First-principles data

## Fe3Au (Pm-3m)
DFT (PBEsol) results
remark: doubtful
net moment: 1.97 μB per atom

## ordered Zr0.5Ti1.5VN3 (Pmm2, #25)
DFT (PBEsol) results
energy of formation: -1.65 eV per atom

## YScGa2O6 (P-3m1, #164)
SevenNet-0 (machine-learned potential) results
remark: without LO-TO splitting
top optical phonon: 668 cm⁻¹

## Zr2FeBiTe2 (P-4m2, #115), -1.5% biaxial strain in the (001) plane
MACE-MPA-0 (machine-learned potential) results
energy relative to the unstrained cell: 4.522 meV/atom
mean in-plane stress, positive in tension: -2.170 GPa

## ZnGaAlS4 (I-4, #82)
PET-MAD-S 1.6+D3(BJ) (machine-learned potential) results
volume: 20.5 Å³ per atom

## CaHfAu10 (P6/mmm, #191)
PET-OMat-S (machine-learned potential) results
energy of formation: -0.17 eV per atom

## ordered Cd0.5Zn0.5Te (P-4m2, #115), -3% biaxial strain in the (001) plane, other dimensions held
PW91 results
mean electron mass: 0.08 electron masses

## WSbS3 (P3m1)
DFT (PBE) results
density of states within about 0.2 eV of the Fermi level: 0.539 states/eV per atom